First-principles data

Q: What does Boltzmann equation in r2SCAN+U give for NbV<sub>3</sub>O<sub>4</sub>(PO<sub>4</sub>)<sub>4</sub> [Pm]?
A: The share of the lattice thermal conductivity that is tunnelling between modes at 300 K by the Boltzmann equation in r2SCAN+U is 12.16 %, the ratio of the lattice thermal conductivity in r2SCAN+U at 300 K in the best direction to that in the worst is 2.5, the lattice thermal conductivity in r2SCAN+U at 300 K in the worst direction is 2.81 W/(m K), the mean width of the phonons, as a share of their frequency, in r2SCAN+U at 300 K is 1.9 % and the mean lattice thermal conductivity at 300 K by the Boltzmann equation in r2SCAN+U is 4.27 W/(m K).

Task: estimate the Boltzmann equation in r2SCAN+U result for La4Ni3O8 [I4/mmm].
Answer: share of the lattice thermal conductivity that is tunnelling between modes at 300 K by the Boltzmann equation in r2SCAN+U 9.07 % and mean width of the phonons, as a share of their frequency, in r2SCAN+U at 300 K 2.9 %